First-principles data

| Compound | Case | Theory | Remark | Shortest Zr-O bond distance [Å] | Largest bonded Zr–O distance [Å] | Interatomic distance of the Zr-S bond (substrate to adsorbate) [Å] |
|---|---|---|---|---|---|---|
| pristine monoclinic ZrO<sub>2</sub>(-111) | surface Zr atom (bonded to 6 O, and to S of the adsorbate; 1.3 Å below the adsorbate-free surface's top heavy atom) beside reacted H2S (split into SH (on Zr) and H (on O)), adsorbate coverage of 0.75 per nm² | r²SCAN+rVV10 | other products may be lower | 2.07 | 2.28 | 2.61 |